First-principles data

| Formula | System | Functional | Remark | Energy relative to the lowest-energy form with site symmetry -3 [eV] | Mean bond distance between the bismuth atom and its first neighbours [Å] | Shortest nearest-neighbour bond length at the bismuth atom [Å] | Largest first-shell Bi–neighbor separation [Å] | off-centre displacement of bismuth [Å] |
|---|---|---|---|---|---|---|---|---|
| Bi-doped In2O3 (Ia-3, 9.5×10²⁰ cm⁻³, 3.12% of In sites substituted) | periodic array of neutral dopants, site beside 6 O, at the undoped r2SCAN lattice, a competing form, moved to the site beside 6 O, site symmetry 2 | r²SCAN | not checked against measurements | 0.02 | 2.314 | 2.252 | 2.365 | 0.03 |